First-principles data

monoclinic Sb2STe2 (P2/m) by HSE06+D3 → theoretical bandgap 0.46 eV
rhombohedral ZnHfN2(11-20) surface (R-3m), 5.0 Å film by HSE06 hybrid DFT → theoretical bandgap 2.11 eV
VTaCSe2, Br substituting for Se (next to 3 Ta) in a sheet, 5.56% Br by HSE06 hybrid DFT → mean density of states in a window of roughly ±0.4 eV centred on E_F 0.241 states/eV per atom
orthorhombic ScZr2P(010) surface (Cmcm), 10.4 Å film by r2SCAN meta-GGA → work function φ 3.81 eV
trigonal Ga3AlPAs3 (P3m1), neutral Ga vacancy defect (next to 3 As and 1 P), 32-atom cell, from the pure elements by SCAN (remark: doubtful: it includes the strain energy of another functional's geometry) → E_form 3.60 eV
orthorhombic Sc5Co2In4 (Pbam) by r2SCAN+rVV10 → mean density of states in a window of roughly ±0.4 eV centred on E_F 0.588 states/eV per atom
orthorhombic Rb2MgClBr3(100) surface (Immm), 12.5 Å film by MS-B86bl (remark: doubtful: it includes the strain energy of another functional's geometry) → surface energy γ 0.11 J/m²
InGa3Se4, neutral In vacancy defect in a sheet, 32-atom cell by DFT-LDA (remark: doubtful) → net μ_spin per cell 0.446 μB, largest local spin magnetic moment μ_spin 0.094 μB
Zr5Ga3, (101) film, about 7 Å thick, with In for the outermost Ga by r2SCAN meta-GGA → work function φ 3.85 eV
KNaZnSe2, (001) film, about 8 Å thick (on the ordered crystal's own axes), with S for the outermost Se by rMS-RPBEl → electron affinity (EA) 1.86 eV
monoclinic CrPd3Au (C2/c) by HSEsol (remark: not the ground state) → theoretical bandgap 0.00 eV
monoclinic Sc2Al3Ge2 (C2/m) by DFT-LDA → theoretical bandgap 0.00 eV
orthorhombic ErPt (Pnma) by HSE06 hybrid DFT → net spin moment 1.55 μB/atom
monazite-type SrSeO4 by DFT (PBEsol) → theoretical widest band gap in the vicinity of the Fermi level 3.777 eV, theoretical occupied-unoccupied gap 3.777 eV
2H-ScCuO2, Fe dopant on a Cu site, 1 in 8 by r2SCAN+rVV10 (remark: doubtful: the run may have ended in a false, metastable or unconverged electronic or spin state) → theoretical widest band gap in the vicinity of the Fermi level 0.658 eV, theoretical occupied-unoccupied gap 0.000 eV [observed: undoped ScCuO2 (phase not stated): optical gap 3.3 eV]
Pt2Si (I4/mmm), Ca substituting for Pt, 1 in 16 by DFT (PBEsol) → substitution energy 1.89 eV
trigonal V2CrS4Se2 (P3m1), P dopant on a Se site (site 2 of 2), 1 in 8 by r2SCAN+rVV10 (remark: doubtful: the cells may be in different spin or electronic states, so their differences needn't come from the stated change) → substitution energy 0.61 eV
tetragonal Mg4Rh5Zn(110) surface (P4/mmm), 4.3 Å film by rev-vdW-DF2 → work function φ 4.21 eV
L12 Ni3Sn (Pm-3m), W dopant on a Sn site, 1 in 8 by HSE06 hybrid DFT (remark: doubtful) → substitution energy 0.66 eV
monoclinic Ca3Au9Sn2(010) surface (C2/m), 10.4 Å film by r2SCAN+SOC (remark: doubtful) → mean density of states in a window of roughly ±0.2 eV centred on E_F 0.368 states/eV per atom
Y3MnAlS7 (P63) by optB88-vdW → net μ_spin per cell 10 μB, largest local spin magnetic moment μ_spin 4.328 μB
Pb5STe4 (Immm) by r2SCAN meta-GGA → formation energy per atom -0.52 eV/atom
Nb2RuAl3, (10-10) film, about 13 Å thick (on the ordered crystal's own axes), with Si for the outermost Al by r2SCAN meta-GGA → theoretical bandgap 0.00 eV
wurtzite SiC, H dopant on a Si site, 1 in 24 by r2SCAN meta-GGA → threshold energy for strong absorption (10 per micrometer) 5.311 eV, R at 589 nm 18.39 %, n(589 nm) 2.458, optical constant k at λ = 589 nm 0.302, n(193 nm) 3.938, optical constant k at λ = 193 nm 1.131
Co3Ni (Pmmn), (100) surface, 6.0 Å film by HSE12s (remark: doubtful: it includes the strain energy of another functional's geometry) → surface energy γ 1.00 J/m²
rhombohedral GeSi13 (R3) by HSE06 hybrid DFT → theoretical widest band gap in the vicinity of the Fermi level 1.124 eV, theoretical occupied-unoccupied gap 1.124 eV
tetragonal Ta3Mo(100) surface (I4/mmm), 11.5 Å film by r2SCAN meta-GGA → theoretical bandgap 0.00 eV
Hf2SnS6 (P-31m), sheet, 3 layers by r2SCAN+rVV10 → IP 6.92 eV
YLuZr2Co2Ni2Al2 (Pmm2) by MACE-MPA-0 (machine-learned potential) → Voigt–Reuss–Hill shear modulus 35.75 GPa, VRH Young's modulus 96.38 GPa, maximum phonon frequency at Γ (simulation cell) 327.4 cm⁻¹, ΔE_mix vs. Pmm2 YZrCoNiAl and Pmm2 LuZrCoNiAl -5.689 meV atom⁻¹, Poisson's ratio (Voigt–Reuss–Hill average) 0.348, speed of sound (longitudinal, polycrystalline) 4.638 km/s
trigonal La3In2Ga (P-3m1) by DFT (PBEsol) → lowest optical phonon frequency at Γ (imaginary shown as negative) 58.89 cm⁻¹
ScPtSn (F-43m), (110) surface, 11.2 Å film by DFT (PBEsol) → surface energy γ 1.36 J/m²
monoclinic Li2US3 (C2/m), neutral S interstitial, 36-atom cell by mBEEF → net μ_spin per cell 10 μB, largest local spin magnetic moment μ_spin 1.909 μB